DFT results

At the DFT (r2SCAN) level, the (10-1) surface plane of ordered CuIn0.5Al0.5Se0.5S1.5 (P1) (terminated by Cu over Se, from the bulk band edges) shows an electron affinity of 4.33 eV.
According to DFT (r2SCAN), the (010) surface plane of Ag3PSe4 (Pmn21) (terminated by 2 Se over 2 Ag, from the bulk band edges) has an electron affinity of 4.55 eV.
At the DFT (r2SCAN) level, the (100) surface of Cu6TaNbS8 (P-4m2) (ending in half a plane of Cu2S2 over CuNbS2, Cu2S2 and CuTaS2, from the bulk band edges) shows an electron affinity of 3.14 eV.
According to hybrid DFT (HSE06), the (100) surface of BiIn2Te4 (P4/nnc) (ending in Te over Te and BiIn2, from the bulk band edges) has an electron affinity of 4.34 eV.
According to hybrid DFT (HSE06), the (100) surface of MgCd7Te8 (F-43m) (ending in half a plane of Cd over 4 Te, from the bulk band edges) has an electron affinity of 3.86 eV.
At the hybrid DFT (HSE06) level, the (11-20) surface plane of ordered Mg0.125Zn0.875O (P3m1) (terminated by MgZn3O4 over Zn4O4, from the bulk band edges) shows an electron affinity of 3.93 eV.
At the hybrid DFT (HSE06) level, the (110) surface plane of Mg2TaN3 (Cmc21) (terminated by N over MgTaN, from the bulk band edges) shows an electron affinity of 0.71 eV.
At the r2SCAN+U level, the (010) surface plane of lithium manganese(II) phosphate (LiMnPO4) (Cmcm) (terminated by half a plane of O over Li, from the bulk band edges) shows an electron affinity of 2.78 eV.
At the hybrid DFT (HSE06) level, the (10-110) surface plane of TlErS2 (R-3m) (terminated by S over TlEr, from the bulk band edges) (remark: 4f levels left out) shows an electron affinity of 2.99 eV.
According to hybrid DFT (HSE06), the (110) surface plane of Bi4O7 (P-1) (terminated by Bi over O, from the bulk band edges) has an electron affinity of 3.16 eV.
According to DFT (r2SCAN), the (112) surface of Si2BAs (I-42d) (ending in Si over Si and BAs, from the bulk band edges) has an electron affinity of 4.91 eV.
At the hybrid DFT (HSE06) level, the (10-14) surface plane of ScIn(BO3)2 (R-3) (terminated by half a plane of O over half a plane of O and ScInB2O2, from the bulk band edges) shows an electron affinity of 2.43 eV.